DFT results

compound & symmetry & method & volume per atom [Å³ per atom] \\
\hline
SnSiO4 & I41md & DFT-PBEsol & 10.0 \\